DFT results

Se-substituted AlN (P63mc, N-site dopant fraction 2.78%, dopant concentration 1.3×10²¹ cm⁻³), neutral dopants in periodic images, cell of undoped host at r2SCAN, Cs, no SOC | HSE06 on r2SCAN geometries (remark: not checked against measurements) | share of the conduction band edge on Se 1.0 % | spin splitting of the conduction band edge (minority minus majority) -0.128 eV
R3m InGaZnO4 with 11.1% of the Ga atoms replaced by Se (1.4×10²¹ cm⁻³), gallium and zinc occupying different crystal layers, neutral dopant superlattice, r2SCAN cell parameters of the undoped host, site symmetry m (Cs), SOC excluded | LAK on r2SCAN geometries (remark: not checked against measurements; another form is close in energy, and other methods may prefer it) | share of the conduction band edge on Se 2.7 % | spin splitting of the conduction band edge (minority minus majority) 0.023 eV